Calculated properties

## O-deficient t-HfO2 (P42/nmc) with 4.69% of O sites vacant and uncompensated, stress-free, Hf32O61 cell
DFT (LDA) results
remark: the same calculation in r2SCAN+rVV10 missed its lab check; the cell is held, and may deform if free
mean static permittivity (at fixed strain): 56.0
lowest principal static permittivity (at fixed strain): 19.0
middle principal static permittivity (at fixed strain): 67.9
highest principal static permittivity (at fixed strain): 81.0

## low-density a-InGaZnO4 (ρ = 4.75 g/cm³), mean spectrum of 8 random O atoms, defect-free, quenched sample 3, 1 eV broadening, energy scale calibrated to ZnO's measured peak
r2SCAN with half a core hole results
remark: such values missed their lab check; a learned potential made the glass
onset of the O K-edge absorption (where the cross-section reaches 0.25 Mb): 531.85 eV
centroid of the O K-edge absorption (over 528 to 548 eV): 538.86 eV
peak energy of the O K-edge absorption (the only peak): 536.7 eV

## non-crystalline Ga-Zn oxide of metal composition Ga:Zn = 1:2, Ga atom (bonded to 4 O; 3.91 Å from the defect) at an O vacancy (charge 0; the missing O was bonded to 4 Zn; nearest metals Zn at 1.5 Å, Zn at 1.5 Å, Zn at 1.8 Å, Ga at 2.9 Å and Zn at 3.0 Å)
LAK on r2SCAN geometries results
remark: such values missed their lab check; a learned potential made the glass; the sign means little, as η is near 1
quadrupole coupling C_Q of ⁷¹Ga: 9.4 MHz

## isolated Co adatom on Ru(0001) under 3% biaxial compressive strain
r2SCAN+rVV10 results
distance to the nearest Ru atom (at its lowest site): 2.44 Å
height above the clean surface's outermost atom (at its lowest site): 1.90 Å
Bader charge (at its lowest site): 0.26 e
magnitude of its Hirshfeld spin moment (at its lowest site): 2.13 μB
energy in the hcp hollow less that in the fcc hollow: -0.086 eV

## bare Ge(001)-2×1, band of the scissor of SiH2 bonded to Ge and Si (mixed with the antisymmetric deformation of SiH3 bonded to Si; one mode per cell) at the reacting site after the step Si2H6(g) → Si2H5* + H* (at neighbouring atoms of two dimers in one row (bare Ge and bare Ge)), 2.6 nm² cell
DFT-PBEsol results
remark: not checked against measurements; the product may have lower forms
infrared intensity (per cell, field normal to the surface): 1.0 km/mol

## Si–O bond scission in SiF3-OSiF3, a molecular model of SiO2, via acidic hydrolysis with H3O⁺ in water, 3 further explicit waters, etchant at 1 mol/L, associative path
B3LYP-D4/C-PCM results
remark: this method missed its lab check; probably too high, as the hydronium must stay beside the bond
Gibbs energy rise at 25 °C (between the two points that set ωB97M-V's barrier): 56.4 kJ/mol

## in-layer H interstitial defect in free-standing ML 2H-MoS2
DFT-HSE06 results
remark: the same atoms are lower as another defect; such sites, shapes and spins missed their lab check
net spin moment (charge +1): 0.0 μB
distance from the H atom to its nearest neighbour, Mo (charge +1): 1.84 Å
Bader charge of the H atom (charge +1): -0.31 e
net spin moment (charge 0): 1 μB
distance from the H atom to its nearest neighbour, Mo (charge 0): 1.81 Å
Bader charge of the H atom (charge 0): -0.25 e

## gas-phase dissociation SiH3(iPr) → SiH3 + iPr
ωB97M-V//ωB97X-D3(BJ) results
remark: not checked against measurements
bond dissociation energy at 0 K: 3.46 eV

## the gas-phase dissociative ionization e⁻ + WOF4(OMe2) → WOF4 + Me2O⁺ + 2 e⁻
ωB97M-V//ωB97X-D3(BJ) results
remark: not checked against measurements
thermochemical threshold energy at 0 K: 10.67 eV

## bcc-Mo(110)/O/bcc-Mo(110) with an interfacial O areal density of 3.6 nm⁻², listed from the bottom up, close-packed rows parallel
LAK + Landauer transport results
remark: the same calculation in r2SCAN missed its lab check on sharp joins of pure metals; an idealized interface
specific resistance: 0.405 fΩ m²
mean electron reflection probability: 31.2 %
Landauer conductance per area: 0.7687 ×10¹⁵ S/m²

## C at the coincidence interface of Ru(0001) with Ta-terminated WC-type TaN(0001), one solute atom per 1.01 nm², matched at 16:13 surface cells, rotated by 13.9°, TaN strained by 2.2% and 2.2%
DFT-r2SCAN results
remark: not checked against measurements; an idealized interface, with no sites tried inside the TaN
segregation energy from an interstitial site in bulk Ru (negative if bound) (most stable site): -2.35 eV

## the reaction Rh(CH2CHCH2)(CO)2(g) + 3 (CH3)2NNH2(g) → Rh(s) + 3 CH3NCH2(g) + 3 HCN(g) + 2 CO(g) + 11/2 H2(g)
ωB97M(2) with measured sublimation enthalpies results
remark: the same calculation in ωB97M-V missed its lab check
reaction enthalpy at 298 K: 4.34 eV

## a free-standing (-201) film of 10 cation layers cut from β (C2/m) Ga2O3, indexed on a 12.2 × 3.0 × 5.8 Å cell, bare
r2SCAN+rVV10 results
remark: not checked against measurements
mean bond length in cation layer 1 (counted from the surface, mean of both faces): 1.915 Å
mean bond length in cation layer 2 (counted from the surface, mean of both faces): 1.927 Å
mean bond length in cation layer 3 (counted from the surface, mean of both faces): 1.930 Å
mean bond length in cation layer 4 (counted from the surface, mean of both faces): 1.930 Å
mean bond length in cation layer 5 (counted from the surface, mean of both faces): 1.930 Å

## K3Au5Tl (Imma), r2SCAN structure, axes a < c < b
r2SCAN with spin–orbit coupling results
ballistic conductance per area (across the (001) plane): 0.159 ×10¹⁵ S/m²
ballistic conductance per area (across the (100) plane): 0.211 ×10¹⁵ S/m²
ballistic conductance per area (across the (010) plane): 0.144 ×10¹⁵ S/m²
ballistic conductance per area (across the (110) plane): 0.208 ×10¹⁵ S/m²
ballistic conductance per area (across the (101) plane): 0.195 ×10¹⁵ S/m²
ballistic conductance per area (across the (011) plane): 0.156 ×10¹⁵ S/m²

## W(110) (clean surface), reaction [C5H14NSi]* + Mo(NtBu)2(NMe2)2 → NMe2* + [C5H14NSi]Mo(NtBu)2(NMe2)* (Mo(NtBu)2(NMe2)2 = bis(tert-butylimido)bis(dimethylamido)molybdenum) at a full inhibitor layer of (dimethylamino)trimethylsilane (bound by SiMe3(NMe2) → SiC5H14N* + ½ H2; 2.0 per nm²), 1.48 nm² cell, gas at 10 Pa
transition-state theory on optB88-vdW//r2SCAN+rVV10 results
remark: not checked against measurements; its electronic state is in doubt; the product can fall back, so it assumes a further step that takes 1 s; with estimated vibrations
log10 of the net rate per site in s⁻¹, ignoring competing reactions (150 °C): -21.4
log10 of the net rate per site in s⁻¹, ignoring competing reactions (250 °C): -18.6
log10 of the net rate per site in s⁻¹, ignoring competing reactions (350 °C): -17.7

## gas-phase dissociative electron attachment e⁻ + RhCp(C2Me2) → Rh(C2Me2) + Cp⁻, C2Me2: 2-butyne
r2SCAN-D4//ωB97X-D3(BJ) results
remark: not checked against measurements
thermochemical threshold energy at 0 K: 2.13 eV

## gas-phase electron-impact dissociative ionization AsHBr2 + e⁻ → H⁺ + AsBr2 + 2e⁻
r2SCAN-D4//ωB97X-D3(BJ) results
remark: not checked against measurements
thermochemical threshold energy at 0 K: 16.25 eV

## uncovered monoclinic ZrO2 (-111), etch step CCl4(g) → CCl3 (near the surface, with no covalent bond to it) + Cl (on 1 Zr), where the CCl3 is held as a cation (CCl4 breaking its C-Cl bond), 1.33 nm² cell
rev-vdW-DF2//r2SCAN+rVV10 results
remark: not checked against measurements
activation barrier (from the adsorbed state): 1.01 eV
transition-state energy (relative to the separated reactants): 0.35 eV
reverse barrier: 0.10 eV
overall barrier (largest rise from any state to a later one): 1.01 eV

## Cu2O(100) with bridging OH at an areal density of 5.6/nm², standing in for copper's native oxide, MoCl5 adsorbed on a full inhibitor layer of (dimethylamino)trimethylsilane (bound by SiMe3(NMe2) + H* → SiC3H9* + C2H7N; 2.8 per nm²), less one molecule per cell,, 1.43 nm² cell
r2SCAN+rVV10 results
remark: not checked against measurements
molecular adsorption energy (negative if bound): -2.44 eV

## V_O with added N near the a-Al2O3/a-InGaZn4O7 interface, 2.2 Å into the amorphous InGaZn4O7 from interface 1
DFT-r2SCAN results
remark: one site in one model; one charge is only metastable; the glass itself may hold the carrier; the passivant doesn't stay bonded at the defect; includes a wider rearrangement of the stack; the same calculation in HSE06 missed its lab check
transition level above valence band of amorphous InGaZn4O7 (+4/+3): -0.15 eV

## gaseous RuO2(OH)2, name: dihydroxodioxoruthenium
ωB97X-D3(BJ) results
zero-point energy: 0.981 eV
lowest harmonic wavenumber: 232 cm-1
highest harmonic wavenumber: 3843 cm-1

## gas-phase electron-impact dissociative ionization SnOCl2 + e⁻ → O⁺ + SnCl2 + 2e⁻
CCSD(T)//ωB97X-D3(BJ) results
remark: not checked against measurements
thermochemical threshold energy at 0 K: 15.89 eV

## In-Ga-Zn oxide (amorphous, 3:1:1 metal atomic ratio), O atom (bonded to 1 In, 1 Ga and 1 Zn at 1.86 to 2.14 Å), defect-free, quenched sample 1
HSE06 on r2SCAN geometries results
remark: such values missed their lab check; a learned potential made the glass
quadrupole coupling C_Q of ¹⁷O: 3.39 MHz

## isolated neutral B–Ga diatomic system, lowest electronic state found, relative to the separate atoms
scalar-relativistic Hartree-Fock results
remark: not checked against measurements
interaction energy (0.8 Å apart): 69.04 eV
interaction energy (0.9 Å apart): 45.02 eV
interaction energy (1 Å apart): 30.16 eV
interaction energy (1.1 Å apart): 20.40 eV
interaction energy (1.2 Å apart): 13.63 eV
interaction energy (1.3 Å apart): 8.492 eV